First-principles data

Sn6TeSe3S4 in P1 by GGA-PBEsol → calculated density 5.356 g/cm^3, average distance from each atom to its closest neighbor 2.727 Å, a 7.782 Å, cell length b 7.798 Å, unit-cell parameter c 7.852 Å, average distance from Te to its 5 nearest neighbors 3.061 Å
As$_{3}$Cd$_{2}$PPb$_{2}$ in C2, #5 by r²SCAN → calculated density 6.352 g/cm^3, average distance from each atom to its closest neighbor 2.622 Å, a 13.72 Å, cell length b 6.188 Å, unit-cell parameter c 6.149 Å, cell angle beta (conventional cell) 116.3 °
FeGe$_{4}$Mn$_{3}$Y$_{2}$ in C222, #21 by GGA-PBEsol → calculated density 7.167 g/cm^3, average distance from each atom to its closest neighbor 2.509 Å, a 5.468 Å, cell length b 10.68 Å, unit-cell parameter c 5.467 Å, average distance from Mn to its 4 nearest neighbors 2.386 Å
Cu$_{3}$NiSe$_{4}$ in P$\bar{4}$3m, #215 by r²SCAN → calculated density 5.723 g/cm^3, average distance from each atom to its closest neighbor 2.363 Å, a 5.474 Å, average distance from Se to its 4 nearest neighbors 2.365 Å
Ge$_{6}$Mg$_{5}$O$_{24}$Zn$_{7}$ in P1, #1 by r²SCAN → calculated density 4.160 g/cm^3, average distance from each atom to its closest neighbor 1.807 Å, a 8.813 Å, cell length b 8.815 Å, unit-cell parameter c 8.821 Å, average distance from Zn to its 4 nearest neighbors 1.955 Å
AlGaOSc$_{6}$ in F$\bar{4}$3m, #216 by r²SCAN → calculated density 3.746 g/cm^3, average distance from each atom to its closest neighbor 2.386 Å, a 8.786 Å, average distance from Ga to its 12 nearest neighbors 3.106 Å, average distance from Al to its 12 nearest neighbors 3.106 Å
Ir$_{2}$Ti$_{3}$V$_{6}$Zr in R3m, #160 by r²SCAN → calculated density 8.378 g/cm^3, average distance from each atom to its closest neighbor 2.659 Å, a 5.034 Å, unit-cell parameter c 25.06 Å, average distance from Zr to its 16 nearest neighbors 3.017 Å, average distance from Ti to its 16 nearest neighbors 2.995 Å
AsIn$_{2}$PS$_{2}$ in Pm, #6 by GGA-PBEsol → calculated density 5.353 g/cm^3, average distance from each atom to its closest neighbor 2.528 Å, average distance from As to its 3 nearest neighbors 2.513 Å, average distance from P to its 3 nearest neighbors 2.476 Å
InGa3AsBiSb2 in Fmm2 by r²SCAN → calculated density 5.989 g/cm^3, average distance from each atom to its closest neighbor 2.642 Å, a 8.713 Å, cell length b 8.731 Å, unit-cell parameter c 24.82 Å, average distance from Sb to its 4 nearest neighbors 2.708 Å
Hf$_{3}$Pt$_{4}$Si$_{4}$Ta in Pm, #6 by r²SCAN → calculated density 14.15 g/cm^3, average distance from each atom to its closest neighbor 2.530 Å, a 6.520 Å, cell length b 3.867 Å, unit-cell parameter c 7.492 Å, cell angle beta (conventional cell) 90.22 °
AgSc$_{3}$Zn$_{8}$ in P3m1, #156 by r²SCAN → calculated density 6.589 g/cm^3, average distance from each atom to its closest neighbor 2.685 Å, a 5.144 Å, unit-cell parameter c 8.423 Å, average distance from Sc to its 16 nearest neighbors 3.050 Å, average distance from Ag to its 16 nearest neighbors 3.046 Å
Ag$_{8}$CdSc$_{10}$Tl in I4/mmm, #139 by r²SCAN → calculated density 6.609 g/cm^3, average distance from each atom to its closest neighbor 2.961 Å, a 4.857 Å, unit-cell parameter c 34.70 Å, average distance from Cd to its 14 nearest neighbors 3.248 Å, average distance from Tl to its 14 nearest neighbors 3.256 Å
ZrTiN2H2 in P4mm by r²SCAN → calculated density 4.410 g/cm^3, average distance from each atom to its closest neighbor 2.124 Å, average distance from Zr to its 8 nearest neighbors 2.212 Å, average distance from Ti to its 8 nearest neighbors 2.170 Å
AlInMgTe$_{4}$ in Ama2, #40 by HSE → calculated density 4.687 g/cm^3, average distance from each atom to its closest neighbor 2.681 Å, a 8.698 Å, cell length b 8.768 Å, unit-cell parameter c 12.57 Å, average distance from Al to its 4 nearest neighbors 2.665 Å
Fe$_{7}$MnNi$_{2}$Pd$_{6}$ in C2, #5 by GGA-PBEsol → calculated density 9.809 g/cm^3, average distance from each atom to its closest neighbor 2.587 Å, a 5.254 Å, cell length b 14.74 Å, unit-cell parameter c 5.254 Å, cell angle beta (conventional cell) 90.11 °
ScSn2Ge in Cmcm by r²SCAN → calculated density 6.294 g/cm^3, average distance from each atom to its closest neighbor 2.806 Å, a 5.900 Å, cell length b 11.23 Å, unit-cell parameter c 5.655 Å, average distance from Ge to its 12 nearest neighbors 3.338 Å
IrCo2Al4 in Cmmm by r²SCAN → calculated density 7.361 g/cm^3, average distance from each atom to its closest neighbor 2.484 Å, a 5.619 Å, cell length b 8.219 Å, unit-cell parameter c 4.084 Å, average distance from Co to its 12 nearest neighbors 2.599 Å
Bi$_{2}$In$_{2}$STe$_{5}$ in P2/m, #10 by r2SCAN+D3(BJ) → calculated density 6.918 g/cm^3, average distance from each atom to its closest neighbor 2.953 Å, a 7.325 Å, cell length b 4.265 Å, unit-cell parameter c 10.43 Å, cell angle beta (conventional cell) 103.9 °
C$_{4}$Ge$_{2}$SiSn in I2$_{1}$2$_{1}$2$_{1}$, #24 by HSE → calculated density 5.729 g/cm^3, average distance from each atom to its closest neighbor 1.959 Å, a 4.623 Å, cell length b 4.634 Å, unit-cell parameter c 18.41 Å, average distance from Si to its 4 nearest neighbors 1.899 Å
MoRh$_{4}$W in P$\bar{1}$, #2 by r²SCAN → calculated density 13.46 g/cm^3, average distance from each atom to its closest neighbor 2.691 Å, a 5.163 Å, cell length b 5.163 Å, unit-cell parameter c 7.230 Å, average distance from Mo to its 12 nearest neighbors 2.718 Å
Au$_{2}$K$_{2}$Te$_{4}$Zr in C222, #21 by HSE → calculated density 5.952 g/cm^3, average distance from each atom to its closest neighbor 2.985 Å, a 6.382 Å, cell length b 14.71 Å, unit-cell parameter c 6.381 Å, average distance from Au to its 4 nearest neighbors 2.784 Å
Rb2SnBr2Cl4 in I4/mmm by r²SCAN → calculated density 3.502 g/cm^3, average distance from each atom to its closest neighbor 2.760 Å, a 7.350 Å, unit-cell parameter c 10.38 Å, average distance between each Br atom and its closest neighbour 2.604 Å, average distance between each Cl atom and its closest neighbour 2.456 Å
Pb$_{6}$S$_{2}$SeTe$_{3}$ in Cm, #8 by GGA-PBEsol → calculated density 8.212 g/cm^3, average distance from each atom to its closest neighbor 3.049 Å, a 22.77 Å, cell length b 4.387 Å, unit-cell parameter c 7.596 Å, cell angle beta (conventional cell) 109.5 °
CsRb3Pb4Br12 in Im-3m by HSE → calculated density 4.299 g/cm^3, average distance from each atom to its closest neighbor 3.218 Å, a 11.89 Å, average distance from Cs to its 12 nearest neighbors 4.221 Å, average distance from Rb to its 12 nearest neighbors 4.199 Å